DFT results

We ran DFT (r2SCAN) on BaSrZrNbO6 (F-43m) and found that its magnetization M is 0.00 μB/atom. When Ta2CrB2 (P4/mbm) is calculated with DFT-PBEsol, the magnetization M is 0.00 μB/atom.